Calculated properties

aqueous cleavage of the Si-N bond of Si(NH2)2F-NHSiH3 (a cluster model of silicon nitride) by acetic acid, with 3 extra explicit water molecules and 1 M etchant, via an associative route by ωB97M-V/C-PCM//B3LYP-D4 (remark: this method missed its lab check) -> G(product complex) − G(separated reactants) at 25 °C -35.6 kJ/mol
aqueous cleavage of the Ge-Ge bond of Ge(OH)2-Ge on an edge of a ten-atom cage cut from germanium and capped with H, as on a (100) face (a cluster model of germanium) by HF, with 3 extra explicit water molecules and 1 M etchant, via an associative route by r2SCAN-D4/SMD//B3LYP-D4 (remark: this method missed its lab check) -> G(product complex) − G(separated reactants) at 25 °C 8.8 kJ/mol
the aqueous cleavage of the Si-N bond of Si(NH2)3-NHSiH3 (a cluster model of silicon nitride) by HF with HCl, 3 further explicit waters, etchant at 1 mol/L, its parts already together, associative path by ωB97M-V/SMD//B3LYP-D4 (remark: this method missed its lab check) -> G(product complex) − G(separated reactants) at 25 °C -153.1 kJ/mol
aqueous cleavage of the Ge-Ge bond of Ge(GeH3)(OH)2-GeH3 (a cluster model of germanium) by HF with acetic acid, extra explicit H2O: 3, etchant: 1 mol/L, preassociated, mechanism: associative by r2SCAN-D4/SMD//B3LYP-D4 (remark: this method missed its lab check) -> G(product complex) − G(separated reactants) at 25 °C -8.5 kJ/mol
the aqueous cleavage of the Hf-O bond of Hf(OH)3-OTi(OH)3 (a cluster model of doped or mixed HfO2) by H2O2 (keeping its O-O bond), 3 further explicit waters, etchant at 1 mol/L, a path on which the metal first binds the new group by r2SCAN-D4/SMD//B3LYP-D4 (remark: this method missed its lab check; includes the metal's uptake of water; the metal may hold too few waters; forms with a further bridge, which can be much lower, were left out) -> G(product complex) − G(separated reactants) at 25 °C -24.8 kJ/mol
the aqueous cleavage of the Si-N bond of Si(OH)3-N(SiH3)2 (a cluster model of silicon nitride) by H2F3⁻, 3 further explicit waters, etchant at 1 mol/L, associative path by PBE0-D3(BJ)/SMD//B3LYP-D4 (remark: this method missed its lab check) -> G(product complex) − G(separated reactants) at 25 °C -21.4 kJ/mol
hydrolysis of the Si–F bond of Si(OH)2F-F in water, 3 additional explicit water molecules, pure water, associative mechanism by LC-ωPBE-D3(BJ)/SMD//B3LYP-D4 (remark: this method missed its lab check) -> G(product complex) − G(separated reactants) at 25 °C 18.3 kJ/mol
combined attack of HF(aq) and H3O⁺(aq) that cleaves the Si–N bond in silicon nitride modeled as the cluster Si(NH2)3-NH2, extra explicit H2O: 3, etchant: 1 mol/L, preassociated, mechanism: associative by ωB97M-V/SMD//B3LYP-D4 (remark: this method missed its lab check) -> G(product complex) − G(separated reactants) at 25 °C -214.1 kJ/mol
Si-Si scission by F⁻(aq) (Si model cluster: Si(OH)3-SiH3), no further explicit waters, etchant at 1 mol/L, associative path by r2SCAN-D4/SMD//B3LYP-D4 (remark: this method missed its lab check; with so few waters the separated reactants lie too high, so the etchant seems too reactive) -> G(product complex) − G(separated reactants) at 25 °C -143.5 kJ/mol
the aqueous cleavage of the Ge-O bond of GeCl(OH)2-OGeH3 (a cluster model of GeO2) by water, 3 further explicit waters, in pure water, associative path by LC-ωPBE-D3(BJ)/SMD//B3LYP-D4 (remark: this method missed its lab check) -> G(product complex) − G(separated reactants) at 25 °C 15.6 kJ/mol
H3PO4-promoted aqueous hydrolysis of the Si–O bond in the borosilicate glass model cluster SiF3–OB(OH)2, with 3 extra explicit water molecules and 1 M etchant, via an associative route by ωB97M-V/SMD//B3LYP-D4 (remark: this method missed its lab check) -> G(product complex) − G(separated reactants) at 25 °C 6.5 kJ/mol
the aqueous cleavage of the Si-O bond of Si(OSiH3)2(OH)-OSiH3 (a cluster model of SiO2) by H2F3⁻, 3 further explicit waters, etchant at 1 mol/L, associative path by LC-ωPBE-D3(BJ)/SMD//B3LYP-D4 (remark: this method missed its lab check) -> G(product complex) − G(separated reactants) at 25 °C 29.6 kJ/mol
aqueous Si(OH)F2-OSiH3 + H2O2 reaction (Si–O cleaved, etchant O–O bond preserved, SiO2 cluster model), with 3 extra explicit water molecules and 1 M etchant, via an associative route by r2SCAN-D4/SMD//B3LYP-D4 (remark: this method missed its lab check) -> G(product complex) − G(separated reactants) at 25 °C 41.6 kJ/mol
NH3-promoted aqueous hydrolysis of the Si-Si bond of Si(OH)3-SiH3 (Si cluster model), with 3 extra explicit water molecules and 1 M etchant, via an associative route by r2SCAN-D4/SMD//B3LYP-D4 (remark: this method missed its lab check) -> G(product complex) − G(separated reactants) at 25 °C -95.8 kJ/mol
the aqueous cleavage of the Si-N bond of Si(NH2)3-N(CH3)SiH3 (a cluster model of SiCN) by HF2⁻, 3 further explicit waters, etchant at 1 mol/L, associative path by ωB97M-V/SMD//B3LYP-D4 (remark: this method missed its lab check) -> G(product complex) − G(separated reactants) at 25 °C -22.9 kJ/mol
aqueous wet-etch step in which two HF together break the Si-O bond of the SiO2 model Si(OSiH3)3-OH, extra explicit H2O: 3, etchant: 1 mol/L, preassociated, mechanism: associative by r2SCAN-D4/SMD//B3LYP-D4 (remark: this method missed its lab check) -> G(product complex) − G(separated reactants) at 25 °C 8.4 kJ/mol
the aqueous cleavage of the Zn-O bond of Zn(OH)(H2O)2-OIn(OH)2(H2O) (a cluster model of an oxide of In, Ga, Zn or Sn, such as IGZO or ITO) by HF2⁻, 3 further explicit waters, etchant at 1 mol/L, a path on which the metal first binds the new group by LC-ωPBE-D3(BJ)/SMD//B3LYP-D4 (remark: this method missed its lab check; includes the metal's uptake of water; the metal may hold too few waters; forms with a further bridge, which can be much lower, were left out) -> G(product complex) − G(separated reactants) at 25 °C 1.4 kJ/mol
splitting of Si(OH)3-OH at its Si-O bond by HF2⁻ dissolved in water, with 3 extra explicit water molecules and 1 M etchant, via an associative route by DLPNO-CCSD(T)/CBS//B3LYP-D4 plus ωB97M-V/SMD solvation (remark: this method missed its lab check) -> G(product complex) − G(separated reactants) at 25 °C -2.3 kJ/mol
the aqueous cleavage of the In-O bond of [In(OH)3-OSi(OH)3]⁻ (a cluster model of a silicate of In) by HF with H3O⁺, 3 further explicit waters, etchant at 1 mol/L, its parts already together, a path on which the metal first binds the new group by ωB97M-V/SMD//B3LYP-D4 (remark: this method missed its lab check; includes the metal's uptake of water; the metal may hold too few waters; forms with a further bridge, which can be much lower, were left out) -> G(product complex) − G(separated reactants) at 25 °C -85.2 kJ/mol
the aqueous cleavage of the B-N bond of B(OH)2-NHSiH3 (a cluster model of SiBN) by HF2⁻, 3 further explicit waters, etchant at 1 mol/L, associative path by r2SCAN-D4/SMD//B3LYP-D4 (remark: this method missed its lab check) -> G(product complex) − G(separated reactants) at 25 °C -0.8 kJ/mol
splitting of the silicon model compound Si(SiH3)(OH)2-SiH3 at the Si-Si bond by the NH2O⁻ anion in water, with 3 extra explicit water molecules and 1 M etchant, via an associative route by PBE0-D3(BJ)/SMD//B3LYP-D4 (remark: this method missed its lab check) -> G(product complex) − G(separated reactants) at 25 °C -96.8 kJ/mol
aqueous Ge(SiH3)(OH)2-SiH3 + HF2⁻ reaction (Ge–Si cleavage, SiGe cluster model), with 3 extra explicit water molecules and 1 M etchant, via an associative route by PBE0-D3(BJ)/SMD//B3LYP-D4 (remark: this method missed its lab check) -> G(product complex) − G(separated reactants) at 25 °C -1.4 kJ/mol
aqueous cleavage of the Si-O bond of Si(OH)-O at a corner of the prism Si6O9, on the edge between its two triangles, whose other corners bear H (a cluster model of SiO2) by water (helped by H3PO4), with 3 extra explicit water molecules and 1 M etchant, via an associative route by r2SCAN-D4/SMD//B3LYP-D4 (remark: this method missed its lab check) -> G(product complex) − G(separated reactants) at 25 °C 29.0 kJ/mol
aqueous-phase reaction of the HF2⁻ anion with the cyclic silicon nitride cluster Si(OH)2NH(SiH2NH)3 that breaks the Si–N bond of Si(OH)2-NH, with 3 extra explicit water molecules and 1 M etchant, via an associative route by ωB97M-V/C-PCM//B3LYP-D4 (remark: this method missed its lab check) -> G(product complex) − G(separated reactants) at 25 °C -24.3 kJ/mol
aqueous germanium–germanium bond oxidation in the GeF3–GeH3 cluster model of Ge with peracetic acid as the oxidant, 3 additional explicit water molecules, 1 M etchant, stepwise oxidation by ωB97M-V/C-PCM//B3LYP-D4 (remark: this method missed its lab check) -> G(product complex) − G(separated reactants) at 25 °C -367.2 kJ/mol
HF-mediated Ga–P bond scission in the GaP model cluster Ga(OH)2(H2O)-PH2 in water, no further explicit waters, etchant at 1 mol/L, a path on which the metal first binds the new group by LC-ωPBE-D3(BJ)/SMD//B3LYP-D4 (remark: this method missed its lab check; includes the metal's uptake of water; the metal may hold too few waters) -> G(product complex) − G(separated reactants) at 25 °C -40.4 kJ/mol
reaction in which HF2⁻ cleaves the Hf–N bond of Hf(OH)3-NH2, a model fragment of an oxidised hafnium nitride surface, in an aqueous medium, explicit solvation by 3 further H2O, 1 mol dm⁻³ etchant, mechanism in which the metal first coordinates the new ligand by PBE0-D3(BJ)/SMD//B3LYP-D4 (remark: this method missed its lab check; includes the metal's uptake of water; the metal may hold too few waters) -> G(product complex) − G(separated reactants) at 25 °C -162.5 kJ/mol
aqueous cleavage of the Ti-N bond of Ti(OH)3-NHTi(OH)3 (a cluster model of the oxidised surface of a nitride of Ti) by HF2⁻ with NH4⁺, via initial addition of the incoming ligand to the metal, 1 M etchant as a preformed complex, 3 added explicit waters by ωB97M-V/SMD//B3LYP-D4 (remark: this method missed its lab check; includes the metal's uptake of water; the metal may hold too few waters; forms with a further bridge, which can be much lower, were left out) -> G(product complex) − G(separated reactants) at 25 °C -108.5 kJ/mol
Si–O bond cleavage in Si(OSiH3)2(OH)-OSiH3 (SiO2 cluster model) by HF with HCl in aqueous solution, extra explicit H2O: 3, etchant: 1 mol/L, preassociated, mechanism: associative by LC-ωPBE-D3(BJ)/SMD//B3LYP-D4 (remark: this method missed its lab check) -> G(product complex) − G(separated reactants) at 25 °C 14.6 kJ/mol
aqueous cleavage of the B-N bond of B(OH)2-NHB(NH2)2 (a cluster model of boron nitride) by H3PO4, with 3 extra explicit water molecules and 1 M etchant, via an associative route by ωB97M-V/C-PCM//B3LYP-D4 (remark: this method missed its lab check) -> G(product complex) − G(separated reactants) at 25 °C -29.7 kJ/mol
reaction in which the F⁻ anion in water splits the Si–N bond of Si(NH2)-NH at one vertex of a Si4(NH)6 cage mimicking silicon nitride (all other vertices bearing H), with 3 extra explicit water molecules and 1 M etchant, via an associative route by PBE0-D3(BJ)/SMD//B3LYP-D4 (remark: this method missed its lab check) -> G(product complex) − G(separated reactants) at 25 °C -22.3 kJ/mol
the aqueous cleavage of the Si-Si bond of SiH2(OH)-Si(SiH3)2GeH3 (a cluster model of SiGe) by OH⁻, 3 further explicit waters, etchant at 1 mol/L, associative path by ωB97M-V/SMD//B3LYP-D4 (remark: this method missed its lab check) -> G(product complex) − G(separated reactants) at 25 °C -95.1 kJ/mol